DFT results

At the PET-OMAD-S (machine-learned potential) level, CuPt-ordered GaP0.5As0.5 shows a B0 of 71 GPa.